HSE06+D3 gives As1 Bi3 Te6 (R3m) a calculated smallest valence-to-conduction band separation at the same k-point of 0.45 eV, a density ρ of 7.95 g/cc and a signed distance to the hull of all other phases (positive above) of 19 meV atom⁻¹.